Calculated properties

ordered Ga2Se1.5Te1.5 in No. 8 was studied in PBE+D3(BJ), where its volume per atom equals 25 Å^3/atom.